DFT results

OCH3-functionalized α-cristobalite SiO2(101) (4.9 groups/nm²), surface O atom (bonded to Si, and to B of the adsorbate; 1.2 Å below the adsorbate-free surface's top heavy atom) beside reacted BCl3 (split into BCl2 (on O) and CH3Cl (with CH3 from the slab, with no bond to the surface)), coverage 0.61 per nm²
functional: HSE06 ΔSCF on r2SCAN+rVV10 geometries
remark: its lab check passed, but had no case like this; other products may be lower
binding energy Eb of the oxygen 1s level with respect to the vacuum level of the surface without adsorbates (calibrated to one measured line): 537.49 eV
binding energy offset of the oxygen 1s photoemission peak from the substrate's own peak: 0.69 eV

baddeleyite-type hafnia, zirconium dopant on a hafnium site adjacent to the hydrogen interstitial, charge 0, spin 1/2, about C1 symmetry, nucleus: Hf with 7 O at 2.06 to 2.25 Å, 3.23 Å from the atom with the most spin
functional: HSE
remark: this charge is never the stable one
Voronoi spin population of the atom: 0.087 electrons
p contribution to the site's PAW-sphere spin magnetisation: 0.001 electrons
d contribution to the site's PAW-sphere spin magnetisation: 0.070 electrons